r2SCAN run on SrIrIn4 [Fmmm], NSP calculation finished: density = 8.13 g/cm³, cohesive energy = 3.43 eV/atom, states at Fermi level = 0.388 per eV per atom
r2SCAN run on ScBeSiP [P4/nmm] finished: net magnetic moment = 0.00 μB/atom
HSE06 run on KLaTeS [R-3m] finished: theoretical least direct gap = 2.49 eV
PBE run on BeAl2O4 [Fd-3m] finished: shear modulus = 150 GPa, Young's modulus = 362 GPa; vs measured: BeAl2O4 (chrysoberyl, Pnma): shear modulus = 160 GPa (single crystal, 298 K, isotropic average); BeAl2O4 (Pnma): Young's modulus = 446 GPa
r²SCAN+U run on CaGa2O4 [Fd-3m] finished: net magnetic moment = 0.00 μB/atom
PBE run on Cu2CrCl5 [Cm] finished: net magnetic moment = 0.38 μB/atom
r²SCAN+rVV10 run on La4C2IBr4 [Immm] finished: net magnetic moment = 0.00 μB/atom
r2SCAN run on ZrMnFeIr5 [I4mm] finished: formation energy = -0.50 eV/atom